DFT results

r²SCAN run on RhCo4 (space group I4/mmm), (101) surface, 10.1 Å film finished: mean density of states in a window of roughly ±0.2 eV centred on EF = 0.881 states/eV per atom, spin polarization P close to the Fermi level = -64.43 %, largest single-site spin moment (m_max) = 2.111 μ_B
r²SCAN+SOC run on Y4ZnC2Bi (space group P-6m2), (11-20) surface plane, 9.1 Å thin film finished: mean density of states in a window of roughly ±0.2 eV centred on EF = 0.298 states/eV per atom
HSE run on intermetallic V3Ru3Ga2 (space group R3m), (11-20) surface plane, 6.3 Å thin film finished: mean density of states in a window of roughly ±0.2 eV centred on EF = 0.419 states/eV per atom
r²SCAN+SOC run on intermetallic ZrVAg (space group P4/nmm), (110) surface plane, 8.6 Å thin film finished: mean density of states in a window of roughly ±0.2 eV centred on EF = 1.085 states/eV per atom
HSE run on intermetallic SrMgAu (space group Pnma), (001) surface plane, 17.8 Å thin film finished: mean density of states in a window of roughly ±0.2 eV centred on EF = 0.392 states/eV per atom
r²SCAN run on MgNi2Ga (space group P4/mmm) finished: mean density of states in a window of roughly ±0.2 eV centred on EF = 0.550 states/eV per atom, average Fermi velocity = 4.929 10⁵ m/s
HSE run on intermetallic V5W4Ru (space group P4/mmm), (101) surface plane, 8.9 Å thin film finished: mean density of states in a window of roughly ±0.2 eV centred on EF = 0.541 states/eV per atom
r²SCAN run on intermetallic Ni2CuAl (space group I4/mmm), (100) surface plane, 5.6 Å thin film finished: mean density of states in a window of roughly ±0.2 eV centred on EF = 0.421 states/eV per atom